When the complex formed by a substitutional Pt impurity and a substitutional C impurity in diamond cubic elemental silicon (charge -1, spin 1/2, about Cs symmetry, nucleus: Pt with 1 C at 2.19 Å and 3 Si at 2.34 to 2.40 Å, part of the defect and with the most spin) is calculated with DD-PBE0 on HSE06 geometries (remark: transition-metal guests' couplings missed their lab check; the orbital term is left out, and may be large), the ¹⁹⁵Pt dipolar hyperfine constant A_dip (A∥ = A_iso + 2A_dip) is 215 MHz.

We ran hybrid DFT (HSE06) on Pt at the Si position in β-trisilicon tetranitride (space group No. 176) (charge +1, spin 1/2, about Cs symmetry, nucleus: Pt with 4 N at 1.84 to 2.00 Å, part of the defect and with the most spin) (remark: transition-metal guests' couplings missed their lab check; the orbital term is left out, and may be large) and found that its ¹⁹⁵Pt dipolar hyperfine constant A_dip (A∥ = A_iso + 2A_dip) is 212 MHz.